Calculated properties

Compound; Space group; Method; Remark; Formation energy [eV/atom]
LaPdAuAg; R3m; r²SCAN; -; -0.62
ordered MgS0.5Se0.5; I-42d; PBEsol+D3(BJ); doubtful: it includes the strain energy of another functional's geometry; -1.33
TaRhPtZn; I-4m2; BEEF-vdW; -; -0.57
Ni4Ag4Ge; I4/mmm; optB88-vdW; doubtful: it includes the strain energy of another functional's geometry; 0.20
SrZnAg; P-6m2; PET-OMat-S (machine-learned potential); -; -0.30
MnFeO2; P4/mmm; rVV10; -; -1.09
YScNb2Ge2; P4mm; PET-MAD-S 1.6 (machine-learned potential); -; -0.73
ordered Cd0.5Hg0.5Te; Pmc2_1; r²SCAN; -; -0.37
SrMgCu2Zn2; P-3m1; r²SCAN; -; -0.17
BaGe3Si; I4mm; r²SCAN; -; -0.18
DyAg3Ga2; P6/mmm; GGA-PBEsol; doubtful; -0.27
ordered Ga0.25Al0.75Sb0.75As0.25; Pmm2; r²SCAN; -; -0.31